Simulation summary

BaPd6Al12 (R-3m) by r2SCAN meta-GGA -> Im ε_inter at ħω = 3 eV 15, Im ε_inter at ħω = 5 eV 6.0
SrCa2YAu4 (R-3m) by r2SCAN meta-GGA -> Im ε_inter at ħω = 0.5 eV 91, Im ε_inter at ħω = 0.75 eV 32, Im ε_inter at ħω = 1 eV 14, Im ε_inter at ħω = 1.25 eV 8.7, Im ε_inter at ħω = 1.5 eV 5.0, Im ε_inter at ħω = 2 eV 4.0
ErRu2Si2 (I4/mmm) by r2SCAN meta-GGA -> Im ε_inter at ħω = 3 eV 10, Im ε_inter at ħω = 5 eV 8.7
ZrRhPtIn (F-43m) by r2SCAN meta-GGA -> Im ε_inter at ħω = 0.5 eV 47, Im ε_inter at ħω = 0.75 eV 49, Im ε_inter at ħω = 1 eV 35, Im ε_inter at ħω = 1.25 eV 13, Im ε_inter at ħω = 1.5 eV 8.4, Im ε_inter at ħω = 2 eV 11
YCu2Zn2 (P4/nmm) by r2SCAN meta-GGA -> Im ε_inter at ħω = 0.5 eV 107, Im ε_inter at ħω = 0.75 eV 46, Im ε_inter at ħω = 1 eV 36, Im ε_inter at ħω = 1.25 eV 18, Im ε_inter at ħω = 1.5 eV 11, Im ε_inter at ħω = 2 eV 6.4
ScMgZr (P4/nmm) by r2SCAN meta-GGA -> Im ε_inter at ħω = 3 eV 15, Im ε_inter at ħω = 5 eV 3.6
TmPtAs (P63/mmc) by r2SCAN meta-GGA -> Im ε_inter at ħω = 3 eV 13, Im ε_inter at ħω = 5 eV 8.8
In2Ga3 (R-3m) by r2SCAN meta-GGA -> Im ε_inter at ħω = 0.5 eV 73, Im ε_inter at ħω = 0.75 eV 62, Im ε_inter at ħω = 1 eV 38, Im ε_inter at ħω = 1.25 eV 41, Im ε_inter at ħω = 1.5 eV 42, Im ε_inter at ħω = 2 eV 27
TiV2Co (Immm) by r2SCAN meta-GGA -> Im ε_inter at ħω = 0.5 eV 40, Im ε_inter at ħω = 0.75 eV 40, Im ε_inter at ħω = 1 eV 41, Im ε_inter at ħω = 1.25 eV 38, Im ε_inter at ħω = 1.5 eV 37, Im ε_inter at ħω = 2 eV 30
Hf7Co2As2 (Imm2) by r2SCAN meta-GGA -> Im ε_inter at ħω = 0.5 eV 52, Im ε_inter at ħω = 0.75 eV 27, Im ε_inter at ħω = 1 eV 31, Im ε_inter at ħω = 1.25 eV 26, Im ε_inter at ħω = 1.5 eV 22, Im ε_inter at ħω = 2 eV 19
Sc3HfAl8 (R3m) by r2SCAN meta-GGA -> Im ε_inter at ħω = 3 eV 13, Im ε_inter at ħω = 5 eV 10
GdRuGa3 (Pm-3m) by r2SCAN meta-GGA -> Im ε_inter at ħω = 3 eV 12, Im ε_inter at ħω = 5 eV 11
Hf2ZnIn (P4/mmm) by r2SCAN meta-GGA -> Im ε_inter at ħω = 0.5 eV 67, Im ε_inter at ħω = 0.75 eV 40, Im ε_inter at ħω = 1 eV 21, Im ε_inter at ħω = 1.25 eV 19, Im ε_inter at ħω = 1.5 eV 16, Im ε_inter at ħω = 2 eV 16
V2ZnAl (P4/mmm) by r2SCAN meta-GGA -> Im ε_inter at ħω = 0.5 eV 18, Im ε_inter at ħω = 0.75 eV 12, Im ε_inter at ħω = 1 eV 15, Im ε_inter at ħω = 1.25 eV 17, Im ε_inter at ħω = 1.5 eV 18, Im ε_inter at ħω = 2 eV 26
Ca4IrSn (C2/c) by r2SCAN meta-GGA -> Im ε_inter at ħω = 3 eV 8.4, Im ε_inter at ħω = 5 eV 5.3
La2Ni4ZnSi3 (P-4m2) by r2SCAN meta-GGA -> Im ε_inter at ħω = 3 eV 11, Im ε_inter at ħω = 5 eV 9.5